DFT results

## rhodium aluminide in Pm-3m, #221, Nb diffusing by the vacancy mechanism, on Al's site, paired with a vacancy of Al
DFT-r2SCAN results
remark: not checked against measurements
Eb(solute–vacancy), with Eb > 0 for attraction: 0.21 eV